DFT results

Formula & Symmetry & Case & Theory & Remark & Result \\
\hline
4H-SiC & - & aluminum-fluorine pair (Al(Si)–F(i)), 4H polytype, charge -1, spin 1/2, on the hexagonal site of Si, about C1 symmetry, nucleus: C with 4 Si at 1.87 to 1.89 Å, 2.81 Å from the atom with the most spin & r2SCAN on HSE06 geometries & this charge is never the stable one; in a test radical the isotropic part was over 25% off the all-electron value & isotropic ¹³C hyperfine coupling a 27.4 MHz; axial ¹³C hyperfine coupling b (A∥ = a + 2b) 6.47 MHz \\
Ir(cyclo[C(CH2)CHCHCHCH])(chd) adsorbed on Ir(100) & - & chd: 1,3-cyclohexadiene & optB88-vdW//rev-vdW-DF2 & the same calculation in rev-vdW-DF2 missed its lab check; an adsorbate's ring lies on the surface, and has nearly left its metal & formation energy (against Ir(s), CH4(g) and H2(g)) 8.36 eV \\
β-Ga2O3 & C2/m & rhodium-for-gallium substitution (RhGa), charge +1, spin 1/2, on the Ga site with 6 O at a mean 2.00 Å, about Cs symmetry, nucleus: O with 2 Ga at 1.86 to 1.98 Å and 1 Rh at 1.97 Å, 1.97 Å from the atom with the most spin, mean of 2 alike & r2SCAN on HSE06 geometries & - & quadrupole coupling eQVzz/h of ¹⁷O 5.63 MHz; net spin on the atom (in its Voronoi cell) 0.052 electrons \\
one N2 molecule on free-standing pristine graphene & - & - & RPBE-D3(0) on r2SCAN+rVV10 geometries & r2SCAN+rVV10 missed its lab check on the few such cases measured; bonds of the sheet break open; the gas bonds to the opening on its way, and may stay there; partly strain, at r2SCAN+rVV10's lattice constant & energy relative to the free gas (at the transition state for passing through) 7.67 eV; barrier to pass through the sheet from its physisorption well 7.79 eV \\
GaP & - & phosphorus-on-gallium antisite (PGa), charge +1, spin 1/2, about C3v symmetry, nucleus: Ga with 4 P at 2.36 to 2.37 Å, 9.86 Å from the atom with the most spin, mean of 3 alike & PBEsol on HSE06 geometries & - & net spin on the atom (in its Voronoi cell) 0.005 electrons \\
m-HfO2 & - & tantalum-yttrium pair (TaHf–YHf), charge 0, atom: O with 1 Ta at 1.91 Å, 1 Hf at 2.16 Å and 1 Y at 2.22 Å, 1.9 Å from the defect & PBEsol ΔSCF on r2SCAN geometries & such values missed their lab check & core-level O 1s binding-energy shift (relative to the same site in the perfect crystal) 0.10 eV; core-level O 1s binding-energy shift (relative to the mean over O's sites in the perfect crystal) -0.13 eV \\
Si(111) with a full layer of Cl, one on each top Si atom & - & etch step H(g) → H (on the site's own Si), with the surface's Si-Si (the named bond) parted (the first reaction of H• near the Si-Si back bond of (*Si)2SiCl2; once the site has reacted with 1 Cl2), in-plane supercell area: 1.15 nm2 & transition-state theory on rev-vdW-DF2//r2SCAN+rVV10 & r2SCAN+rVV10 missed its lab check on barriers; an adsorbed atom starts beneath the surface; another bond may react more easily; includes the strain of a crowded layer; semilocal DFT tends to lower or remove radicals' barriers & log10 of the rate of crossing the barrier in s⁻¹ (from the gas at 1 Torr, per free site, 25 °C) 3.8; log10 of the rate of crossing the barrier in s⁻¹ (from the gas at 1 Torr, per free site, 250 °C) 4.5; log10 of the rate of crossing the barrier in s⁻¹ (from the gas at 1 Torr, per free site, 600 °C) 4.8 \\
β-Si3N4(0001) with 6.0 NH2 and 6.0 NH per nm² & - & C atom (in C4H13N2Si; bonded to 2 H, N and C; one of 2 alike) of the adsorbed product of the step N-SiH2(NEt2)* + NH2 → N-SiH(NH2)(NEt2)* + H (earlier: SiH2(NEt2)2 binds at N-H and loses NEt2 as HNEt2), coverage 0.67 per nm² & r2SCAN ΔSCF on r2SCAN+rVV10 geometries & its lab check passed, but had no case like this; the product may have lower forms & core-level C 1s binding energy (from the vacuum level of the adsorbate-free surface, calibrated to one measured line) 289.95 eV \\
bilayer of MoSiGeN4 (N-Si-N-Mo-N-Ge-N from the bottom) on WSi2N4 in AbBcBbA CbBaBbC stacking & - & sites labeled bottom to top, uppercase for anions and lowercase for cations, strained to the same lattice parameter & optB86b-vdW & not checked against measurements & valence band maximum relative to the vacuum above -5.802 eV; conduction band minimum relative to the vacuum above -4.475 eV \\
nitrogen on the oxygen site near the interface of a-SiO2 on a-InGaZnO4 & - & distance from interface 2 into the amorphous InGaZnO4: 6.3 Å & r²SCAN & one site in one model; shallow levels aren't counted; includes a wider rearrangement of the stack; a more oxidized form may be more stable; its depth differs with its charge & stable charge with the Fermi level at the VBM of amorphous InGaZnO4 5 e; stable charge with the Fermi level at the CBM of amorphous InGaZnO4 -1 e \\
Ni substituting for one Si atom at a depth of 1.9 Å in Co/Si-terminated CoSi2(110) & - & Ni shifts off the site during geometry optimization & BEEF-vdW on rescaled rev-vdW-DF2 geometries & the same calculation in rev-vdW-DF2 missed its lab check on pure metals & substitution energy (Ni taken from ferromagnetic solid Ni, Si returned to solid Si) 0.70 eV; segregation energy (from the like site 3.8 Å deep, negative if this site is favored) -0.23 eV \\
NbC & Fm-3m & interstitial chlorine atom (Cl(i)), competing low-energy geometry, Cl_C plus the kicked-out C in an off-lattice position, Cl coordination: 6 Nb + 7 C, d(Cl–nearest ideal C site) = 0.12 Å & r2SCAN+rVV10 on rescaled r2SCAN geometries & not checked against measurements; the small cell strains the interstitial, raising its energy & relative energy (above r2SCAN's most stable site, which has Cl next to 6 Nb and 6 C, host C displaced off the lattice sites; without zero-point energy) 0.12 eV \\